DFT results

## CaGaGeH (P3m1, #156), +1% biaxial strain in the (0001) plane
GGA-PBE results
remark: without LO-TO splitting
highest zone-center phonon: 1154 cm-1

## Ta4CN (P312, #149)
GGA-PBEsol results
lattice constant a: 5.316 Å
lattice constant c: 9.824 Å
density: 15.54 g/cm³
mean distance to the nearest neighbour: 2.155 Å

## rock-salt NiH
GGA-PBE results
Poisson's ratio (Hill average): 0.344
longitudinal speed of sound in a polycrystal: 6.138 km/s
transverse speed of sound in a polycrystal: 2.994 km/s
elastic Debye temperature: 538.0 K
measured: Debye temperature 366 K

## InSe, sheet
GGA-PBEsol results
lowest optical phonon at the zone centre (negative if imaginary): 36.55 cm⁻¹

## W2Se3S (Cm), +1.5% biaxial strain in the (100) plane
HSE06@PBE results
calculated band gap: 1.28 eV

## BiAsSe2Te, nanosheet, -1% biaxial strain in its plane
GGA-PBE results
remark: doubtful
electron affinity: 4.81 eV

## Ga2AlP3 (P3m1, #156)
GGA-PBEsol results
hole mass (harmonic mean over directions): 0.242 m_e

## Mo2S2SeTe (P3m1), -2.4% biaxial strain in the (0001) plane
PET-OMat-S+D3(BJ) (machine-learned potential) results
volume: 18.8 Å³/atom

## Co3Sn2 (R-3m, #166), +4.5% biaxial strain in the (0001) plane
GGA-PBEsol results
density of states within about 0.2 eV of the Fermi level: 1.225 states/eV per atom
spin polarisation near the Fermi level: -41.27 %
largest spin moment on one atom: 0.548 μB
energy relative to the unstrained cell: 51.51 meV/atom
mean in-plane stress, positive in tension: 11.07 GPa

## Ba2RuNbO6 (P4/mmm, #123), +1% uniaxial strain along [110]
CHGNet 0.3.0 (machine-learned potential) results
volume: 14.0 Å³/atom

## Ge2AlTaO6 (P4/mmm, #123)
rSCAN results
calculated band gap: 1.56 eV

## RuIr2 (P-3m1, #164)
GGA-PBE results
lattice constant a: 2.715 Å
lattice constant c: 6.678 Å
density: 18.91 g/cm³
mean distance to the nearest neighbour: 2.695 Å

## Ni2AlSe2 (I4/mmm)
GGA-PBE results
formation energy: -0.06 eV/atom

## K4Co8Sn (C2/m, #12)
GGA-PBE results
largest spin moment on one atom: 1.820 μB

## AuAlSe2 (P3m1, #156)
MACE-MPA-0 (machine-learned potential) results
bulk modulus: 47 GPa

## Ru3Co2Ni (P-3m1)
LDA results
density of states within about 0.2 eV of the Fermi level: 1.663 states/eV per atom
largest spin moment on one atom: 0.000 μB